First-principles data

According to r2SCAN, the Ti4Fe3Co (01-15) surface in R-3m, rhombohedral has a WF of 4.00 eV.
At the r2SCAN level, the Sc2ZrN3 (10-10) surface in P63/mmc, hexagonal shows a WF of 3.23 eV.
At the r2SCAN level, the Y4RhSn4 (10-1) surface in C2/m, monoclinic shows a WF of 3.37 eV.
According to r2SCAN, the Mg4Rh7As6 (211) surface in Im-3m, cubic has a WF of 4.20 eV.
According to r2SCAN, the (301) surface of NbNi8 in I4/mmm has a WF of 4.89 eV.
According to PBEsol, the (01-15) surface of La2Ni2S in R-3m (no spin) has a WF of 2.99 eV.
At the r2SCAN level, the (103) surface of NaCoGa6 in P4/mmm (no spin) shows a WF of 3.74 eV.
According to r2SCAN, the ScHfOs2 (110) surface in Fm-3m, cubic has a WF of 4.35 eV.
At the r2SCAN level, the Hf3BN (101) surface in P21/m, monoclinic shows a WF of 3.55 eV.
At the r2SCAN level, the Y2PdGa (10-1) surface in P21/m, monoclinic shows a WF of 3.20 eV.
At the r2SCAN level, the VW2B4 (017) surface in Immm, orthorhombic shows a WF of 4.52 eV.
According to r2SCAN, the HfCu2 (112) surface in I4/mmm, tetragonal has a WF of 3.48 eV.
According to r2SCAN, the CoNi3Si8 (100) surface in Pm-3m, cubic (no spin) has a WF of 4.64 eV.
At the r2SCAN level, the Ba2IrO4 (010) surface in C2/c, monoclinic shows a WF of 2.35 eV.
According to r2SCAN+rVV10, the MnIrBi4 (102) surface in P21212, orthorhombic has a WF of 4.30 eV.
According to r2SCAN+rVV10, the Sc5HfN5 (201) surface in C2/m, monoclinic has a WF of 2.41 eV.
At the r2SCAN level, the (103) surface of MgZrRh2 in P4/mmm shows a WF of 3.86 eV.
At the r2SCAN level, the Ti9O2N8 (10-2) surface in C2/m, monoclinic shows a WF of 2.96 eV.
At the r2SCAN level, the Ti3Mo2Ru2 (01-15) surface in R-3m, rhombohedral shows a WF of 3.75 eV.
At the RPBE level, the orthorhombic Ag3Sn (100) surface shows a WF of 4.29 eV.
At the r2SCAN level, the Y2OsRh (110) surface in Fm-3m, cubic shows a WF of 3.72 eV.
At the r2SCAN+rVV10 level, the Sr4(CN2)N2 (001) surface in Pnma, orthorhombic shows a WF of 2.27 eV.
According to r2SCAN, the Ca2PtCuAs2 (11-24) surface in P-6m2, hexagonal has a WF of 4.00 eV.
At the r2SCAN level, the Zr3Ni (111) surface in Pnma, orthorhombic (no spin) shows a WF of 3.32 eV.